Computed values

amorphous Ta2O5 with 4.7 OH per nm², (benzene)(1,3-cyclohexadiene)ruthenium adsorbed, 1.27 nm² cell by transition-state theory on optB88-vdW//r²SCAN+rVV10 (remark: not checked against measurements; one patch of a glass that a learned potential made; the slab has a lower form) -> Arrhenius E_des for intact molecular desorption at 250 °C 1.26 eV, decadic logarithm of the molecular desorption rate constant in s⁻¹ at 150 °C 3.0, decadic logarithm of the molecular desorption rate constant in s⁻¹ at 250 °C 5.9, decadic logarithm of the molecular desorption rate constant in s⁻¹ at 350 °C 7.9, decadic logarithm of the molecular desorption rate constant in s⁻¹ at 450 °C 9.3
subsurface H migration toward the (110) surface of W, H areal density 1.8 × 10¹⁴ cm⁻², depth 2.15–4.3 Å → 0–2.15 Å, lowest-energy subsurface site in each range, w/o tunneling by r²SCAN+rVV10 + harmonic transition-state theory on rescaled rev-vdW-DF2 geometries and vibrations -> decadic logarithm of the 200 °C rate coefficient in s⁻¹ 8.7, decadic logarithm of the 300 °C rate coefficient in s⁻¹ 9.5, decadic logarithm of the 400 °C rate coefficient in s⁻¹ 10.1
a-In–Ga–Zn–O with cation ratio In:Ga:Zn = 4:1:1, O atom (bonded to 3 In and 1 Zn; 2.99 Å from the defect) at an O vacancy holding two H (charge 0; as two H on metals; the missing O was bonded to 2 In, 1 Ga and 1 Zn; nearest metals Ga at 2.0 Å, In at 2.4 Å, Zn at 2.4 Å, In at 2.5 Å and In at 3.2 Å) by LAK on r²SCAN geometries (remark: such values missed their lab check; a learned potential made the glass) -> ¹⁷O C_Q -1.91 MHz
Ru(CO)2 adsorbed on Ru/Si-terminated CsCl-type RuSi(110) by rev-vdW-DF2 -> q_ads (Bader) -0.82 e, ΔΦ upon adsorption (1 adsorbate per 0.97 nm²) 0.26 eV, highest unscaled harmonic adsorbate frequency ω_max 1933 cm^-1
Si3H8 on the Si-terminated (10-12) surface of TaSi2 precovered with 9.2 Cl/nm², A = 1.53 nm² by r²SCAN+rVV10//rev-vdW-DF2 (remark: the same calculation in rev-vdW-DF2 missed its lab check on clean surfaces; the surface itself rearranges; it may split as it lands; may include a further rebuilding of the surface; the layer is metastable) -> binding energy to the surface (negative if bound) -0.38 eV
beta-Si3N4 in P63/m, As on Si's site, charge +1, no free-carrier scattering, averaged over directions by PBEsol (partly with r²SCAN force constants) + T-matrix and Boltzmann transport (remark: the same calculation in r2SCAN missed its lab check on dopants that give free carriers; the defect's scattering is probably a little low; this method makes the pure crystal's conductivity far too high; a defect's relative effect may be much too large) -> defect density required to reduce the lattice thermal conductivity by 10% at 300 K 1.1e+19 cm^-3, defect density required to reduce the lattice thermal conductivity by 50% at 300 K 1.6e+20 cm^-3
MoO(NH3)Cl3* rearrangement to MoO(HCl)(NH2)Cl2* over Mo/N-terminated β-Mo2N(001) by r²SCAN+rVV10//rev-vdW-DF2 (remark: this method puts whole depositions too far uphill) -> ΔE_r (each adsorbed species calculated separately) 1.16 eV
low-density a-InGaZnO4 (ρ = 4.75 g/cm³), O atom (bonded to 2 In and 1 Zn at 1.91 to 2.07 Å), defect-free, melt-quenched sample 4 by r²SCAN with semicore states (remark: such values missed their lab check; a learned potential made the glass; the sign means little, as η is near 1) -> ¹⁷O C_Q 5.58 MHz
two-atom system of uncharged Sr and Tc in free space, lowest state identified, spin-unrestricted SCF by scalar-relativistic r²SCAN -> spin-squared expectation value ⟨S²⟩ at 0.3 Å 0.75, spin-squared expectation value ⟨S²⟩ at 0.35 Å 1.75, spin-squared expectation value ⟨S²⟩ at 0.4 Å 0.75, spin-squared expectation value ⟨S²⟩ at 0.45 Å 0.75, spin-squared expectation value ⟨S²⟩ at 0.5 Å 0.75, spin-squared expectation value ⟨S²⟩ at 0.6 Å 0.75
bixbyite scandium(III) oxide, Sc-site Zr, substitutional site 8a, coordination number 6 with O ligands, mean bond length at the site 2.12 Å by r²SCAN with HSE06 band edges (remark: this method missed its lab check) -> most positive thermodynamically stable charge state 1 e, lowest stable charge state q -1 e
amorphous In-Ga oxide (In:Ga = 1:5), O atom (bonded to 3 Ga; 1.78 Å from the defect) at interstitial H (charge +1; as a hydroxyl; nearest metals Ga at 2.3 Å, Ga at 2.6 Å, Ga at 2.6 Å, Ga at 2.7 Å and Ga at 2.9 Å) by HSE06 on r²SCAN geometries (remark: such values missed their lab check; a learned potential made the glass) -> ¹⁷O C_Q 3.80 MHz
two-atom system of uncharged Be and Ni in free space, lowest electronic state found, head-on collision, vs. center-of-mass energy by scalar-relativistic MP2 (remark: not checked against measurements) -> apsis of the collision at 30 eV 0.857 Å, apsis of the collision at 100 eV 0.653 Å, apsis of the collision at 300 eV 0.4662 Å, apsis of the collision at 1000 eV 0.2916 Å, apsis of the collision at 3000 eV 0.177 Å
Si(OH)2F-H oxidation at the Si-H bond (oxidant: HO2⁻, solvent: water), 3 extra explicit H2O, [etchant] = 1 M, multistep oxidation pathway by ωB97M-V/SMD//B3LYP-D4 (remark: this method missed its lab check; probably too high, as this functional overestimates saddles with a long O-O bond) -> maximum Gibbs energy rise from the reactants or any minimum to a later transition state at 25 °C 70.2 kJ/mol, log10 of the Eyring rate constant per bond (s⁻¹) at 25 °C and 1 M etchant 0.5, log_10 of the per-bond second-order Eyring rate constant (M⁻¹ s⁻¹) at 25 °C in the dilute limit 5.1
Mo3Al in Pm-3n, No. 223, interstitial C atom by LAK + defect scattering theory (remark: not checked against measurements) -> specific residual resistivity (dilute limit) 23.8 μΩ cm per at.%
gas-phase ion-pair dissociation e⁻ + Si(SiH3)Cl3 → Si(SiH3)Cl2⁺ + Cl⁻ + e⁻ by CCSD(T)//ωB97X-D3(BJ) (remark: not checked against measurements) -> thermochemical threshold E_th(0 K) 8.33 eV
gaseous ReOF3, name: trifluorooxorhenium by ωB97M-V without VV10//ωB97X-D3(BJ) (remark: not checked against measurements) -> α_iso (static, electronic) 6.11 Å³